{"compound": "hydroxylated (0001) surface of wurtzite ZnO with 5.6 bridging OH groups per nm²", "system": "surface Zn atom (bonded to 4 O; 1.3 Å below the adsorbate-free surface's top heavy atom) beside intact adsorbed trisilylamine, at a coverage of 0.92/nm²", "method": "r²SCAN ΔSCF on r²SCAN+rVV10 geometries", "remark": "its lab check passed, but had no case like this; the slab has an unscreened polarization field; the slab's own field lowers the top's lines by roughly 0.2 eV against the substrate's; its calibration, in a metal, may not carry over; at best metastable, as a reacted form is lower; a bond of the surface opens", "Zn 2p3/2 binding energy (referenced to the vacuum level of the adsorbate-free surface, calibrated to one measured line) [eV]": 1024.32}